Crystal & Space group & System & Theory & Remark & Result \\
\hline
NaAg2InCl6 & R3 & -1.5% biaxial strain in the (0001) plane & N12 & - & calculated Eg (direct) 2.093 eV \\
Cd2Zn2TeS3 & Cm & - & HSE06 hybrid DFT & - & electron effective mass 0.16 m_0 \\
Mg2Cd2ZnS5 & Cm & - & GGA-PBEsol & - & electron effective mass 0.19 m_0 \\
La4SnSe2S & I4/mmm & - & HSE06 hybrid DFT & - & K0 67 GPa \\
ZrAuAl & F-43m & - & GGA-PBEsol & - & calculated bandgap energy 0.45 eV \\
ZnScAlSe3Te & P1 & - & PET-OMAD-S (machine-learned potential) & - & ΔHf -0.85 eV per atom \\
GeF4 & I-43m & at 4 GPa & rVV10 & - & calculated Eg (direct) 4.855 eV \\
Ag2Sn & P-1 & - & r2SCAN meta-GGA & - & near-Fermi-level density of states (DOS, window half-width ≈ 0.4 eV) 0.311 states/eV per atom \\
HfSn3O8 & P-4m2 & -1.5% uniaxial strain along [001] & optB88-vdW & - & strain energy 1.056 meV atom⁻¹; σ_uniaxial (tensile > 0) -1.684 GPa \\
MoN & P63/mmc & - & HISS & - & lowest zone-centre optic mode frequency (negative when imaginary) 130.8 cm^-1 \\
AgHgBiF6 & P3 & - & AM05 & - & calculated Eg (direct) 1.846 eV \\
Sc2VZnN & P4/mmm & - & GGA-PBEsol & - & ΔHf -0.89 eV per atom \\
VTaC & R3m & - & HSE06 hybrid DFT & - & ΔHf -0.53 eV per atom \\
Ta2TiMoP4 & P3m1 & - & r2SCAN meta-GGA & doubtful & ρ(300 K) 59.9 μΩ·cm \\
TiMoCN & I-4m2 & - & r2SCAN meta-GGA & - & cell volume per atom 10.0 Å³/atom \\
Cu3In2Ge & P6/mmm & - & DFT-LDA & - & calculated bandgap energy 0.00 eV \\